Simulation summary

| Crystal | Space group | Case | experimental value | Method | Remark | Result |
|---|---|---|---|---|---|---|
| (111) cubic LiIn2S4 surface | Fd-3m, cubic | - | - | r2SCAN | - | surface energy σ 0.2 J m⁻² |
| monoclinic SnTa2O6 | Cm, monoclinic | - | - | r2SCAN | - | magnetization M 0.0 μ_B/atom |
| K2NiF4-type Sr2MnO4 | - | - | - | r2SCAN+U | - | calculated density 5.45 g/cc; formation energy ΔEcp relative to the most competing phases -6 meV atom⁻¹ |
| Cu4AgSn | F-43m | - | - | r2SCAN, quasi-harmonic to first order | - | mean linear thermal expansion coefficient at 300 K from r2SCAN 19.7 ppm/K; average Grüneisen parameter at 300 K (r2SCAN) 2.52; isochoric temperature derivative of pressure at 300 K from r2SCAN 7.13 MPa/K |
| KBaPbTaO6 | F-43m | - | - | G0W0@r2SCAN (with r2SCAN's spin-orbit coupling added) | - | calculated G0W0+SOC direct band gap 3.58 eV; calculated G0W0+SOC direct–fundamental gap difference 0.05 eV |
| Ag2ZnGeTe4 | P3m1 | - | - | HSE06+D3 | - | volume per atom 26 Å3/atom |
| monoclinic Dy5AsSe5 | C2/m, monoclinic | - | - | r2SCAN | - | twice the first moment of the Eliashberg function α²F(ω) in r2SCAN 67 meV²; r2SCAN logarithmically averaged phonon energy ħω_log 13.6 meV; μ₀H_c(0 K) 0 mT |
| orthorhombic LaScO3 | Imma, orthorhombic | - | LaScO3 (Pnma): static permittivity 30 (298 K) | r2SCAN | - | static relative permittivity 38 |
| cubic Be3CoSe4 | P-43m, cubic | - | - | r2SCAN | - | volume per atom 18 Å3/atom |
| BiIrSe3 | Pnma | temperature: 600, bands: hse06, carriers: electrons, doping: 19 | - | strained cells' stresses (r2SCAN+rVV10) | - | longitudinal modulus used as AMSET input 102 GPa |
| orthorhombic HfSn2Se4 | Pbam, orthorhombic | temperature: 900, bands: hse06, carriers: electrons, doping: 19 | - | perturbation theory (r2SCAN) | - | AMSET input high-frequency relative permittivity 9.1 |
| hexagonal BaBe3O4 | P-62c, hexagonal | - | - | r2SCAN | - | magnetization M 0.0 μ_B/atom |
| Sc2Hf3BP3 | P63/mcm | - | - | PBEsol | - | calculated density 8.75 g/cc; formation energy ΔEcp relative to the most competing phases 96 meV atom⁻¹; DOS(EF) 0.47 per eV per atom |
| Ti2SnC MAX phase | P63/mmc | (10-11) surface | - | PBEsol | - | surface energy σ 1.9 J m⁻² |
| Zr3Ni3Sb4 | I-43d | - | - | r2SCAN | - | ion-clamped dielectric constant 30.30; lowest Γ-point optical vibrational wavenumber 94 cm⁻¹; highest zone-centre vibrational frequency including the LO shift 273 cm⁻¹ |
| AlGe2Si2As | P3m1 | - | - | r2SCAN with spin-orbit coupling | - | spin-orbit split-off energy ΔSO (r2SCAN) 0.132 eV; valence-band-edge spin splitting calculated with r²SCAN 0.000 meV; linear spin-splitting coefficient at the valence band maximum (r2SCAN) 0.00 eV Å; proportion of Rashba-type spin texture at the VB edge calculated with r²SCAN 0.00 %; conduction-band-edge spin splitting calculated with r²SCAN 2 meV |
| tetragonal ordered Cu2Cd0.5Zn0.5O4 | I-4, tetragonal | - | - | r2SCAN | - | K0 151 GPa |
| Ba6PdTe3 | P-3m1 | - | - | r2SCAN+rVV10 | - | ΔHf -1.3 eV atom⁻¹ |
| orthorhombic TlF | Cmcm, orthorhombic | - | - | HSE06 with spin-orbit coupling where it matters, at 300 K | - | HSE06 hole DOS mass 2.05 mₑ |
| orthorhombic Ca2OBr2 | Ibam, orthorhombic | - | - | r2SCAN | - | G 9 GPa; Young's modulus 24 GPa |
| BaY4Si3O13 | P63 | - | - | r2SCAN | - | magnetization M 0.0 μ_B/atom |
| (10-2) triclinic Fe2CoAs2P4 surface | P-1, triclinic | spin-unpolarized | - | r2SCAN | may be polar | surface energy σ 1.6 J m⁻² |
| calcite-type AlBO3 | R-3c | gap: G0W0 | - | the Bethe-Salpeter equation (on r2SCAN's bands) | - | BSE-calculated electron–hole binding energy of the lowest-lying spin-singlet exciton 1.403 eV; first bright exciton energy above S1 656 meV; energy of the first non-dark singlet exciton relative to the lowest singlet 616 meV; total oscillator strength of the first bright excitonic transition 3.55 per nm³; oscillator strength of the first bright exciton along its strongest polarization direction 5.3 per nm³; exciton singlet–triplet splitting 235.4 meV |
| orthorhombic FeCo3B4 | Pmn21, orthorhombic | - | - | r2SCAN | - | G 148 GPa; Young's modulus 380 GPa |